Calculated properties

Calculations on TiO2-terminated tetragonal SrTiO3(001), initially clean, with 2.5 HBr nm⁻² adsorbed (periodic surface cell, 1.21 nm² in area) with r²SCAN+rVV10 (remark: a rebuilt layer, which a real surface needn't reach; from a provisional projection) yield a mean ICOHP of the intact back bonds to O before the modification (surface Ti bonded to 1 Br of the added atoms) of -4.85 eV and a mean ICOHP of the intact back bonds to O after the modification (surface Ti bonded to 1 Br of the added atoms) of -4.76 eV.